DFT results

We ran r2SCAN+rVV10 on a free-standing (011) film of 8 cation layers cut from polar orthorhombic (Pca21) HfO2 (polar axis c, with 4 H2O taken up on each face and 1 × (H⁺ taken off on the positive face and H⁺ added on the negative face) per 37 Å² cell) (remark: not checked against measurements; some molecules are loosely bound and turn easily; sensitive to the arrangement of H) and found that its vacuum level on the side the polarization points toward minus that on the opposite side is 0.79 eV.